DFT results

Neutral Pt on the Cu site (Pt_Cu) (next to 3 Al, 6 Cu and 3 Pt) in PtCu₃Al (No. 160) (35-atom cell) was studied in r²SCAN, where its mean outward relaxation of the nearest neighbours around the defect equals 0.031 angstrom and its maximum atomic displacement in the host lattice equals 0.039 angstrom.
Within r²SCAN, the (010) surface of InAl4P4As (Imm2) (7.9 Å film) is found to have an ionization potential of 5.33 eV.
Sc incorporated on the Nb sublattice (Sc_Nb) (6-fold site) in Nb₃Si₂ (No. 127) (1 in 18) was studied in vdW-DF2 (remark: doubtful: it includes the strain energy of another functional's geometry), where its substitution energy E_sub equals -0.69 eV.
Within PBEsol, InGa₅P₆ (No. 25) is found to have a unit cell dimension a of 3.891 angstrom, a unit-cell parameter b of 11.70 angstrom and a c-axis length of 5.502 angstrom.
Within r²SCAN+D3(BJ), a double perovskite La₂ZnPtO₆(0 1 0) slab (11.4 Å film) is found to have a surface formation energy of 1.73 J/m2.
The (010) surface of InAl4As3Sb2 (Imm2) (4.2 Å film) was studied in HSE12s, where its ionization potential equals 5.49 eV.
A sheet of GdSI was studied in PBEsol, where its ionization potential equals 6.46 eV.
CsPbBr₃ (No. 63) was studied in r²SCAN+D3(BJ), where its formation energy equals -1.68 eV per atom.
KCu2TaSe4 (Pm) was studied in DD-r²SCANH, where its calculated largest energy gap near the Fermi level equals 2.945 eV and its calculated electronic gap between occupied and empty levels equals 2.945 eV.
LaYRu₂Si₂ (No. 99) was studied in PBEsol, where its formation energy equals -0.82 eV per atom.
a MgHgTe₂(1 1 0) slab (No. 122) (13.7 Å film) was studied in rVV10, where its ionization potential equals 5.37 eV.
Within HSE06, the neutral Co vacancy (V_Co) (site 1 of 2) in Co₄B₃ (No. 15) (42-atom cell) (remark: doubtful: the cells may be in different spin or electronic states, so their differences needn't come from the stated change) is found to have an electronic density of states near the Fermi level (within about 0.4 eV) of 0.147 states/eV per atom, a spin polarization near EF of 45.12 %, a net spin magnetic moment per cell of 31 μ_B and a highest spin moment of any atom of 1.697 μ_B.